Simulation summary

Q: What does r2SCAN+U+rVV10 give for LiMn5Cl12 [C2/m]?
A: The 3d orbital population per Mn atom (occupied states) is 5.2, the barycentre of the filled part of the Mn 3d band referenced to the valence band edge E_v is -3.19 eV, the 3p orbital population per Cl atom (occupied states) is 5.6 and the barycentre of the filled part of the Cl 3p band referenced to the valence band edge E_v is -2.70 eV.

Q: What does r2SCAN meta-GGA give for Ni2CuAuN [P4/mmm]?
A: The 3d orbital population per Ni atom (occupied states) is 8.8, the centroid of the occupied Ni 3d PDOS (E_F = 0) is -1.65 eV, the 3d orbital population per Cu atom (occupied states) is 9.6, the centroid of the occupied Cu 3d PDOS (E_F = 0) is -3.12 eV, the 5d orbital population per Au atom (occupied states) is 9.8 and the centroid of the occupied Au 5d PDOS (E_F = 0) is -4.60 eV.

Task: estimate the r2SCAN+rVV10 result for C7H16N2O9 [P2_12_12].
Answer: 2p orbital population per C atom (occupied states) 2.4, barycentre of the filled part of the C 2p band referenced to the valence band edge E_v -5.33 eV, 1s orbital population per H atom (occupied states) 0.6, barycentre of the filled part of the H 1s band referenced to the valence band edge E_v -6.14 eV, 2p orbital population per O atom (occupied states) 4.7 and barycentre of the filled part of the O 2p band referenced to the valence band edge E_v -3.45 eV

Q: What does r2SCAN+rVV10 give for Rb3U2NpSe6 [C2/m]?
A: The 4p orbital population per Rb atom (occupied states) is 6.0, the barycentre of the filled part of the Rb 4p band referenced to the valence band edge E_v is -12.30 eV, the 6d orbital population per U atom (occupied states) is 1.9, the 5f orbital population per U atom (occupied states) is 3.2, the barycentre of the filled part of the U 5f band referenced to the valence band edge E_v is -0.33 eV and the 6d orbital population per Np atom (occupied states) is 1.9.

Task: estimate the r2SCAN+U result for MgCrBO4 [Pnma].
Answer: 3d orbital population per Cr atom (occupied states) 4.1, barycentre of the filled part of the Cr 3d band referenced to the valence band edge E_v -2.03 eV, 2p orbital population per B atom (occupied states) 1.0, barycentre of the filled part of the B 2p band referenced to the valence band edge E_v -5.73 eV, 2p orbital population per O atom (occupied states) 5.1 and barycentre of the filled part of the O 2p band referenced to the valence band edge E_v -3.62 eV

Q: What does r2SCAN+rVV10 give for C13H17NO4 [P-1]?
A: The 2p orbital population per C atom (occupied states) is 2.7, the barycentre of the filled part of the C 2p band referenced to the valence band edge E_v is -4.56 eV, the 1s orbital population per H atom (occupied states) is 0.7, the barycentre of the filled part of the H 1s band referenced to the valence band edge E_v is -5.06 eV, the 2p orbital population per O atom (occupied states) is 4.4 and the barycentre of the filled part of the O 2p band referenced to the valence band edge E_v is -3.66 eV.

Task: estimate the r2SCAN meta-GGA result for Sc6AsP2Se3 [C2/m].
Answer: 3d orbital population per Sc atom (occupied states) 1.9, centroid of the occupied Sc 3d PDOS (E_F = 0) -3.29 eV, 4s orbital population per As atom (occupied states) 1.6, centroid of the occupied As 4s PDOS (E_F = 0) -11.64 eV, 4p orbital population per As atom (occupied states) 4.1 and centroid of the occupied As 4p PDOS (E_F = 0) -3.43 eV

Task: estimate the r2SCAN meta-GGA result for Sr2NiGa3Ge4 [P-4m2].
Answer: 3d orbital population per Ni atom (occupied states) 9.0, centroid of the occupied Ni 3d PDOS (E_F = 0) -1.46 eV, 4s orbital population per Ga atom (occupied states) 1.1, centroid of the occupied Ga 4s PDOS (E_F = 0) -7.23 eV, 4p orbital population per Ga atom (occupied states) 2.2 and centroid of the occupied Ga 4p PDOS (E_F = 0) -4.45 eV

Q: What does r2SCAN+rVV10 give for C24H36F3NO2 [P1]?
A: The 2p orbital population per C atom (occupied states) is 2.9, the barycentre of the filled part of the C 2p band referenced to the valence band edge E_v is -4.76 eV, the 1s orbital population per H atom (occupied states) is 0.7, the barycentre of the filled part of the H 1s band referenced to the valence band edge E_v is -4.98 eV, the 2p orbital population per O atom (occupied states) is 4.6 and the barycentre of the filled part of the O 2p band referenced to the valence band edge E_v is -4.28 eV.

Q: What does r2SCAN meta-GGA give for La2Mg3Ni2Zn [Cm]?
A: The 5d orbital population per La atom (occupied states) is 2.9, the centroid of the occupied La 5d PDOS (E_F = 0) is -1.86 eV, the 4f orbital population per La atom (occupied states) is 0.2, the centroid of the occupied La 4f PDOS (E_F = 0) is -1.22 eV, the 3d orbital population per Ni atom (occupied states) is 9.0 and the centroid of the occupied Ni 3d PDOS (E_F = 0) is -1.70 eV.

Task: estimate the r2SCAN+rVV10 result for C8H14O6 [P2_1].
Answer: 2p orbital population per C atom (occupied states) 2.6, barycentre of the filled part of the C 2p band referenced to the valence band edge E_v -5.07 eV, 1s orbital population per H atom (occupied states) 0.6, barycentre of the filled part of the H 1s band referenced to the valence band edge E_v -5.13 eV, 2p orbital population per O atom (occupied states) 4.7 and barycentre of the filled part of the O 2p band referenced to the valence band edge E_v -3.86 eV

Q: What does r2SCAN+rVV10 give for Ca3CdBr6Cl2 [C2/m]?
A: The 4d orbital population per Cd atom (occupied states) is 10, the barycentre of the filled part of the Cd 4d band referenced to the valence band edge E_v is -6.93 eV, the 4p orbital population per Br atom (occupied states) is 5.7, the barycentre of the filled part of the Br 4p band referenced to the valence band edge E_v is -1.19 eV, the 3p orbital population per Cl atom (occupied states) is 5.8 and the barycentre of the filled part of the Cl 3p band referenced to the valence band edge E_v is -1.83 eV.

Task: estimate the r2SCAN meta-GGA result for Zr2ZnGa [P2_1/m].
Answer: 4d orbital population per Zr atom (occupied states) 3.1, centroid of the occupied Zr 4d PDOS (E_F = 0) -1.42 eV, 3d orbital population per Zn atom (occupied states) 9.9, centroid of the occupied Zn 3d PDOS (E_F = 0) -7.24 eV, 4s orbital population per Ga atom (occupied states) 1.2 and centroid of the occupied Ga 4s PDOS (E_F = 0) -6.58 eV

Q: What does r2SCAN meta-GGA give for Pt3AuSn6 [R-3m]?
A: The 5d orbital population per Pt atom (occupied states) is 9.0, the centroid of the occupied Pt 5d PDOS (E_F = 0) is -4.06 eV, the 5d orbital population per Au atom (occupied states) is 9.6, the centroid of the occupied Au 5d PDOS (E_F = 0) is -4.83 eV, the 5s orbital population per Sn atom (occupied states) is 1.5 and the centroid of the occupied Sn 5s PDOS (E_F = 0) is -7.56 eV.

Task: estimate the r2SCAN meta-GGA result for K4Zr5O12 [P-3m1].
Answer: 3p orbital population per K atom (occupied states) 6.0, barycentre of the filled part of the K 3p band referenced to the valence band edge E_v -11.90 eV, 4d orbital population per Zr atom (occupied states) 1.8, barycentre of the filled part of the Zr 4d band referenced to the valence band edge E_v -2.95 eV, 2p orbital population per O atom (occupied states) 5.0 and barycentre of the filled part of the O 2p band referenced to the valence band edge E_v -2.03 eV

Q: What does r2SCAN meta-GGA give for Fe3Al2 [Fdd2]?
A: The 3d orbital population per Fe atom (occupied states) is 6.8, the centroid of the occupied Fe 3d PDOS (E_F = 0) is -2.70 eV, the 3p orbital population per Al atom (occupied states) is 2.5 and the centroid of the occupied Al 3p PDOS (E_F = 0) is -3.94 eV.

Task: estimate the r2SCAN meta-GGA result for AgInGeO4 [I-4].
Answer: 4s orbital population per Ge atom (occupied states) 0.5, barycentre of the filled part of the Ge 4s band referenced to the valence band edge E_v -7.59 eV, 4p orbital population per Ge atom (occupied states) 1.0, barycentre of the filled part of the Ge 4p band referenced to the valence band edge E_v -4.60 eV, 2p orbital population per O atom (occupied states) 5.0 and barycentre of the filled part of the O 2p band referenced to the valence band edge E_v -3.15 eV

Task: estimate the r2SCAN meta-GGA result for CrCo2Rh9 [P4/mmm].
Answer: 3d orbital population per Cr atom (occupied states) 4.9, centroid of the occupied Cr 3d PDOS (E_F = 0) -2.29 eV, 3d orbital population per Co atom (occupied states) 7.6, centroid of the occupied Co 3d PDOS (E_F = 0) -2.92 eV, 4d orbital population per Rh atom (occupied states) 8.2 and centroid of the occupied Rh 4d PDOS (E_F = 0) -3.01 eV

Q: What does r2SCAN meta-GGA give for ZrIn2Al [P4/mmm]?
A: The 3p orbital population per Al atom (occupied states) is 2.0 and the centroid of the occupied Al 3p PDOS (E_F = 0) is -3.80 eV.

Q: What does r2SCAN meta-GGA give for Y2RuPt [P4/mmm]?
A: The 4d orbital population per Y atom (occupied states) is 2.0, the centroid of the occupied Y 4d PDOS (E_F = 0) is -2.50 eV, the 4d orbital population per Ru atom (occupied states) is 7.5, the centroid of the occupied Ru 4d PDOS (E_F = 0) is -1.64 eV, the 5d orbital population per Pt atom (occupied states) is 9.0 and the centroid of the occupied Pt 5d PDOS (E_F = 0) is -3.65 eV.

Task: estimate the r2SCAN meta-GGA result for Hf2Rh4Pd2B [I4/mmm].
Answer: 2p orbital population per B atom (occupied states) 2.4 and centroid of the occupied B 2p PDOS (E_F = 0) -5.02 eV

Q: What does r2SCAN meta-GGA give for Ca4Mg3Al [P4/mmm]?
A: The 3p orbital population per Al atom (occupied states) is 3.1 and the centroid of the occupied Al 3p PDOS (E_F = 0) is -1.33 eV.

Q: What does r2SCAN meta-GGA give for Hf2S3 [R-3]?
A: The 5d orbital population per Hf atom (occupied states) is 2.9, the 3p orbital population per S atom (occupied states) is 4.6 and the centroid of the occupied S 3p PDOS (E_F = 0) is -4.84 eV.

Task: estimate the r2SCAN meta-GGA result for BaSn3 [P6_3/mmc].
Answer: 5p orbital population per Ba atom (occupied states) 6.0, centroid of the occupied Ba 5p PDOS (E_F = 0) -14.19 eV, 5s orbital population per Sn atom (occupied states) 1.6, centroid of the occupied Sn 5s PDOS (E_F = 0) -6.91 eV, 5p orbital population per Sn atom (occupied states) 2.8 and centroid of the occupied Sn 5p PDOS (E_F = 0) -2.79 eV

Task: estimate the r2SCAN meta-GGA result for SrVSbO6 [P-31c].
Answer: 3d orbital population per V atom (occupied states) 2.8, barycentre of the filled part of the V 3d band referenced to the valence band edge E_v -3.05 eV, 5s orbital population per Sb atom (occupied states) 0.7, barycentre of the filled part of the Sb 5s band referenced to the valence band edge E_v -7.06 eV, 5p orbital population per Sb atom (occupied states) 1.0 and barycentre of the filled part of the Sb 5p band referenced to the valence band edge E_v -4.04 eV

Q: What does r2SCAN meta-GGA give for LaPtGa4 [Cmcm]?
A: The 5d orbital population per La atom (occupied states) is 2.3, the centroid of the occupied La 5d PDOS (E_F = 0) is -2.88 eV, the 4f orbital population per La atom (occupied states) is 0.2, the centroid of the occupied La 4f PDOS (E_F = 0) is -1.63 eV, the 5d orbital population per Pt atom (occupied states) is 8.9 and the centroid of the occupied Pt 5d PDOS (E_F = 0) is -4.18 eV.

Task: estimate the r2SCAN+U result for Bi2FeO6 [P4_2/mnm].
Answer: 6s orbital population per Bi atom (occupied states) 1.2, centroid of the occupied Bi 6s PDOS (E_F = 0) -9.94 eV, 6p orbital population per Bi atom (occupied states) 1.1, centroid of the occupied Bi 6p PDOS (E_F = 0) -5.40 eV, 3d orbital population per Fe atom (occupied states) 5.6 and centroid of the occupied Fe 3d PDOS (E_F = 0) -6.76 eV

Task: estimate the r2SCAN meta-GGA result for SrZrZn4 [P6/mmm].
Answer: 4d orbital population per Zr atom (occupied states) 3.9, centroid of the occupied Zr 4d PDOS (E_F = 0) -1.85 eV, 3d orbital population per Zn atom (occupied states) 10 and centroid of the occupied Zn 3d PDOS (E_F = 0) -7.30 eV

Q: What does r2SCAN+rVV10 give for FrGdS2 [R-3m]?
A: The 5d orbital population per Gd atom (occupied states) is 1.7, the 4f orbital population per Gd atom (occupied states) is 7.1, the barycentre of the filled part of the Gd 4f band referenced to the valence band edge E_v is -3.74 eV, the 3p orbital population per S atom (occupied states) is 4.9 and the barycentre of the filled part of the S 3p band referenced to the valence band edge E_v is -1.27 eV.

Task: estimate the r2SCAN meta-GGA result for BiGa2Al(BO3)4 [C2].
Answer: 6s orbital population per Bi atom (occupied states) 1.9, barycentre of the filled part of the Bi 6s band referenced to the valence band edge E_v -8.14 eV, 6p orbital population per Bi atom (occupied states) 1.2, barycentre of the filled part of the Bi 6p band referenced to the valence band edge E_v -4.32 eV, 4s orbital population per Ga atom (occupied states) 0.5 and barycentre of the filled part of the Ga 4s band referenced to the valence band edge E_v -7.14 eV

Q: What does r2SCAN meta-GGA give for Sc5Ga2Te2 [Cmce]?
A: The 5s orbital population per Te atom (occupied states) is 1.7, the centroid of the occupied Te 5s PDOS (E_F = 0) is -12.64 eV, the 5p orbital population per Te atom (occupied states) is 4.6 and the centroid of the occupied Te 5p PDOS (E_F = 0) is -4.33 eV.

Q: What does r2SCAN meta-GGA give for BaNb10SiO19 [P6_3]?
A: The 2p orbital population per O atom (occupied states) is 4.9 and the barycentre of the filled part of the O 2p band referenced to the valence band edge E_v is -5.25 eV.